{"formula": "reaction Pt(acac)* → Pt* + acac* on Si-terminated PtSi(011) (axes b < a < c)", "case": "acac: acetylacetonate", "xc": "rev-vdW-DF2", "Pt-C distance in the transition state (breaking bond) [Å]": 2.99, "magnitude of the transition state's imaginary frequency (rigid slab) [cm-1]": 32, "net Bader charge on the adsorbate in the transition state [e]": -1.87, "zero-point correction to the forward barrier [eV]": -0.01}